Simulation summary

| Formula | Space group | Case | Method | Remark | Result |
|---|---|---|---|---|---|
| SrIrZn2 | P63/mmc | Li substituting for Zn, 1 in 16 | PET-OMat-S (machine-learned potential) | - | substitution energy E_sub 0.41 eV |
| Hf3 S1 Se2 Te3 | #146 | sheet, 1 monolayer | rev-vdW-DF2 | - | enthalpy of formation -1.05 eV atom⁻¹ |
| Al3 Ti2 Zn1 | #10 | - | r2SCAN | - | lattice parameter a 3.862 Å; lattice constant b 3.993 Å; c 6.322 Å; crystal density 4.329 g/cm^3; mean nearest-neighbour distance 2.733 Å; mean Al–neighbor distance (12 nearest neighbors) 2.798 Å |
| Ga1 Mg14 Sn1 | #38 | neutral Mgᵢ center, 32-site supercell, all Δμ = 0 relative to the elemental phases | HSE06 | doubtful: it includes the strain energy of another functional's geometry | defect formation energy 1.49 eV |
| C2 Mo2 Nb1 Ta1 | #156 | - | rev-vdW-DF2 | - | electronic DOS in a window of about ±0.4 eV centered on the Fermi energy 0.388 states/eV per atom |
| In4 Mg1 Ni2 | #166 | (101̄1) surface, slab thickness = 7.4 Å | r2SCAN | doubtful | electronic DOS in a window of about ±0.2 eV centered on the Fermi energy 0.526 states/eV per atom |
| epsilon-FeSi | #198 | (001) surface, slab thickness = 8.8 Å | r2SCAN | - | E_vac − E_F 4.41 eV |
| Ca3 In1 N1 Sb2 | #71 | neutral V(In) center, 35-site supercell, all Δμ = 0 relative to the elemental phases | HSE06 | doubtful: it includes the strain energy of another functional's geometry | defect formation energy 2.52 eV |